Mg2Sn4Bi3As (Cm) was studied in PBEsol, where its electronic density of states near the Fermi level (within about 0.4 eV) equals 0.393 states/eV per atom.
Within PBEsol+SOC, CdI2-type VTe$_2$ is found to have an electronic density of states near the Fermi level (within about 0.4 eV) of 0.884 states/eV per atom, a largest atomic spin magnetic moment of 1.204 μ_B and a maximum on-site orbital magnetic moment (absolute value) of 0.013 μ_B.
TaNb2Hg6In3 (Cmmm) was studied in r²SCAN, where its electronic density of states near the Fermi level (within about 0.4 eV) equals 0.521 states/eV per atom.
W3Zn2CdMg6 (Fmmm) was studied in r²SCAN, where its electronic density of states near the Fermi level (within about 0.4 eV) equals 0.791 states/eV per atom.
Ag$_2$GeS$_3$ (Imm2) was studied in PBEsol (remark: doubtful: it relaxed to a cell whose proportions differ from the given one's by over 8%), where its electronic density of states near the Fermi level (within about 0.4 eV) equals 0.131 states/eV per atom.
Co5Al (Amm2) was studied in LDA, where its electronic density of states near the Fermi level (within about 0.4 eV) equals 1.286 states/eV per atom, its spin polarisation of the electronic states near the Fermi level equals -52.08 % and its largest atomic spin magnetic moment equals 1.351 μ_B.
Within r²SCAN+rVV10, YZr$_3$Co$_6$Al$_2$ (R3m) is found to have an electronic density of states near the Fermi level (within about 0.4 eV) of 0.975 states/eV per atom and a mixing energy relative to Zr$_2$Co$_3$Al and Y$_2$Co$_3$Al in the R-3m structure of 20.07 meV atom⁻¹.
Within PBEsol, FeNi$_2$MgN (P4/mmm) is found to have an electronic density of states near the Fermi level (within about 0.4 eV) of 0.772 states/eV per atom, a spin polarisation of the electronic states near the Fermi level of 0.14 %, a highest zone-center phonon frequency of the computed cell of 772.6 cm^-1 and a largest atomic spin magnetic moment of 1.099 μ_B.
Within PBEsol, Ba$_3$SrCu$_2$O$_4$Se$_2$ (I4mm) is found to have an electronic density of states near the Fermi level (within about 0.4 eV) of 0.376 states/eV per atom, a G$_H$ of 37.27 GPa, a modulus of elasticity (Hill average) of 94.61 GPa, a highest zone-center phonon frequency of the computed cell of 466.9 cm^-1, a mixing energy relative to Ba$_2$CuO$_2$Se and Sr$_2$CuO$_2$Se in the P4/mmm structure of 4.386 meV atom⁻¹ and a VRH Poisson's ratio of 0.269.
Within LDA, Mg2Sc2Cu (I4/mmm) is found to have an electronic density of states near the Fermi level (within about 0.4 eV) of 0.978 states/eV per atom.
Within LDA, Ca2Mn3AgGe4 (C222) is found to have an electronic density of states near the Fermi level (within about 0.4 eV) of 0.666 states/eV per atom, a spin polarisation of the electronic states near the Fermi level of -24.53 % and a largest atomic spin magnetic moment of 3.890 μ_B.
Cd$_3$Pt$_6$CoNi$_2$ (C2/m) was studied in r²SCAN, where its electronic density of states near the Fermi level (within about 0.4 eV) equals 0.598 states/eV per atom, its spin polarisation of the electronic states near the Fermi level equals -48.03 %, its G$_H$ equals 67.30 GPa, its modulus of elasticity (Hill average) equals 180.2 GPa, its largest atomic spin magnetic moment equals 2.306 μ_B and its VRH Poisson's ratio equals 0.338.
Within PBEsol, CaSr2InO (P4/mmm) is found to have an electronic density of states near the Fermi level (within about 0.4 eV) of 0.523 states/eV per atom and a highest zone-center phonon frequency of the computed cell of 380.1 cm^-1.
Within r²SCAN, Rb$_2$FeIr$_3$As$_4$ (C222) is found to have an electronic density of states near the Fermi level (within about 0.4 eV) of 0.235 states/eV per atom and a highest zone-center phonon frequency of the computed cell of 292.1 cm^-1.
Within r²SCAN+D3(BJ), WTiZrSnS$_8$ (P-1) is found to have an electronic density of states near the Fermi level (within about 0.4 eV) of 0.337 states/eV per atom.
Within vdW-DF-C09, Nb2Co3NiSi4 (C222) is found to have an electronic density of states near the Fermi level (within about 0.4 eV) of 0.635 states/eV per atom, a spin polarisation of the electronic states near the Fermi level of 0.72 % and a largest atomic spin magnetic moment of 0.078 μ_B.
Ce3Ni2O6 (I4/mmm) was studied in TM (remark: doubtful), where its electronic density of states near the Fermi level (within about 0.4 eV) equals 0.893 states/eV per atom, its spin polarisation of the electronic states near the Fermi level equals 70.68 % and its largest atomic spin magnetic moment equals 0.715 μ_B.
WReTeSe3 (Pmn21) was studied in SCAN, where its electronic density of states near the Fermi level (within about 0.4 eV) equals 0.381 states/eV per atom.
YAgGa (P-6m2) was studied in rSCAN, where its electronic density of states near the Fermi level (within about 0.4 eV) equals 0.442 states/eV per atom.
Ti3Mo2Ge3C8 (P3m1) (on the lattice of Ti3Mo2Si3C8) was studied in PBEsol, where its electronic density of states near the Fermi level (within about 0.4 eV) equals 0.305 states/eV per atom.
CrN (I4/mmm) was studied in AM05, where its electronic density of states near the Fermi level (within about 0.4 eV) equals 0.831 states/eV per atom and its largest atomic spin magnetic moment equals 2.067 μ_B. Experiment gives CrN (phase not stated) an ordered moment of 2.36 μB (for Cr, 4.2 K, low-temperature distorted phase, neutron diffraction).
L10 ZnPt was studied in WC, where its electronic density of states near the Fermi level (within about 0.4 eV) equals 0.220 states/eV per atom.
HfNbRuN$_3$ (P312) was studied in r²SCAN, where its electronic density of states near the Fermi level (within about 0.4 eV) equals 0.524 states/eV per atom.
Within rMS-RPBEl, YNi$_2$SiAs (Fmm2) is found to have an electronic density of states near the Fermi level (within about 0.4 eV) of 0.490 states/eV per atom.
Nb$_3$CO$_2$ (Amm2) was studied in r²SCAN, where its electronic density of states near the Fermi level (within about 0.4 eV) equals 0.381 states/eV per atom and its highest zone-center phonon frequency of the computed cell equals 701.0 cm^-1.
Mg$_3$Cu$_6$AlGa$_2$ (C2/m) was studied in HSE06, where its electronic density of states near the Fermi level (within about 0.4 eV) equals 0.208 states/eV per atom, its highest zone-center phonon frequency of the computed cell equals 313.6 cm^-1 and its mixing energy relative to MgCu$_2$Ga and MgCu$_2$Al in the P4/mmm structure equals 3.018 meV atom⁻¹.
HfV$_2$PtS$_8$ (C2/m) was studied in vdW-DF-cx, where its electronic density of states near the Fermi level (within about 0.4 eV) equals 0.452 states/eV per atom, its spin polarisation of the electronic states near the Fermi level equals 50.17 % and its largest atomic spin magnetic moment equals 0.953 μ_B.
Within PBEsol, MnNi (P4/mmm) (on the lattice of MnCu) is found to have an electronic density of states near the Fermi level (within about 0.4 eV) of 1.161 states/eV per atom, a highest zone-center phonon frequency of the computed cell of 242.2 cm^-1 and a largest atomic spin magnetic moment of 2.916 μ_B.
MnRh$_2$Al$_3$ (P4/mmm) was studied in PBEsol, where its electronic density of states near the Fermi level (within about 0.4 eV) equals 0.470 states/eV per atom, its spin polarisation of the electronic states near the Fermi level equals -49.83 % and its largest atomic spin magnetic moment equals 1.738 μ_B.
Within LDA, Ta$_9$Sn$_2$Pb (C2/m) is found to have an electronic density of states near the Fermi level (within about 0.4 eV) of 0.698 states/eV per atom.
CaPdNiP$_2$ (F222) was studied in rVV10, where its electronic density of states near the Fermi level (within about 0.4 eV) equals 0.475 states/eV per atom.
Within WC, Ca$_3$Ag$_2$Zn$_2$P$_4$ (P-3m1) is found to have an electronic density of states near the Fermi level (within about 0.4 eV) of 0.100 states/eV per atom.